ruthenium (10-12) grain boundary containing interstitial sulfur (site 1) and interstitial carbon (site 3) by LDA (SIESTA, on a learned potential's structure, single-ζ) => specific resistance 0.8424 fΩ m²
Ru (10-11) GB with B interstitials at sites 1 and 3 by LDA (CP2K, on a learned potential's structure) => specific resistance 0.7194 fΩ m²
Mo Σ13(510) GB + O_i (site 1) + C_i (site 3) by r²SCAN (CP2K, on a learned potential's structure) => specific resistance 1.123 fΩ m²
a (10-15) grain boundary in Ru by LDA (CP2K, unrelaxed, minimal basis) => specific resistance 0.5243 fΩ m²
Σ13(134) GB of Mo (V_Mo at the loosely packed site) by r²SCAN (CP2K, on a learned potential's structure) => specific resistance 0.9347 fΩ m²
Ir Σ3(112) GB with interstitial B at site 1 by LDA (CP2K, unrelaxed, basis: double-ζ polarised) => specific resistance 0.5817 fΩ m²
Ru (20-23) grain boundary (structure 2) with S at interstitial site 1 by LDA (CP2K, unrelaxed, minimal basis) => specific resistance 0.552 fΩ m²
a Σ5(210) grain boundary in Rh with F in hole 1 by LDA (CP2K, on a learned potential's structure) => specific resistance 0.4889 fΩ m²
Mo Σ3(110) twist GB with C_i at site 1 by LDA (SIESTA, on a learned potential's structure, basis: double-ζ polarised, transmission mesh ang: 180) => specific resistance 1.237 fΩ m²
a (10-11) grain boundary in Ru with O in hole 2 and O in hole 3 and O for its tight atom, in a 4-fold cell by LDA (SIESTA, on a learned potential's structure, basis: double-ζ polarised, mesh ang: 28, transmission mesh ang: 130) => specific resistance 0.614 fΩ m²
Σ13(510) GB in Cu containing an interstitial S impurity in cavity 1 by LDA (SIESTA, on a learned potential's structure, basis: double-ζ polarised, transmission mesh ang: 130) => specific resistance 0.4572 fΩ m²
a Σ9(221) grain boundary in Cu with O in hole 1 and S for its tight atom by LDA (SIESTA, on a learned potential's structure, single-ζ) => specific resistance 1.345 fΩ m²
Rh Σ11(113) grain boundary with H at interstitial sites 1 and 2 by r²SCAN (our DFT code, on a learned potential's structure) => specific resistance 0.3293 fΩ m²
Cu grain boundary (Σ5, twist, (100)) by LDA (SIESTA, unrelaxed, basis: double-ζ polarised, transmission mesh ang: 130) => specific resistance 0.1603 fΩ m²
O-segregated Σ5(310) boundary in Cu (interstitial position 1) by LDA (SIESTA, unrelaxed, minimal basis) => specific resistance 0.6026 fΩ m²
Cu Σ5(310) GB with interstitial C (site 1) and a vacancy (expanded site) by LDA (SIESTA, on a learned potential's structure, single-ζ) => specific resistance 0.6217 fΩ m²
a Σ5(310) grain boundary in Mo with O in hole 1 by LDA (SIESTA, unrelaxed, basis: double-ζ polarised, transmission mesh ang: 130) => specific resistance 0.9368 fΩ m²
Σ9(221) grain boundary in Ir with Si at interstitial site 1 by LDA (SIESTA, on a learned potential's structure, single-ζ) => specific resistance 0.6804 fΩ m²
a Σ5(310) grain boundary in Mo with C in hole 1 and S for its tight atom by r²SCAN (CP2K, on a learned potential's structure) => specific resistance 1.781 fΩ m²
S-segregated Σ5(310) boundary in Mo (interstitial position 3) by LDA (SIESTA, on a learned potential's structure, basis: double-ζ polarised, mesh ang: 28, reach ang: 12, transmission mesh ang: 130) => specific resistance 1.200 fΩ m²
Cu Σ3(111) GB with interstitial H at site 1 by r²SCAN (CP2K, on a learned potential's structure) => specific resistance 0.1835 fΩ m²
a Σ5(310) grain boundary in Rh, second form by LDA (SIESTA, unrelaxed, basis: double-ζ polarised) => specific resistance 0.4549 fΩ m²
Ir Σ3(112) GB with interstitial S at site 1 by LDA (SIESTA, on a learned potential's structure, single-ζ) => specific resistance 0.5914 fΩ m²
Mo Σ19(116) GB with interstitial S (site 1) and O (site 2) plus substitutional O (compressed site) by LDA (CP2K, unrelaxed, minimal basis) => specific resistance 0.681 fΩ m²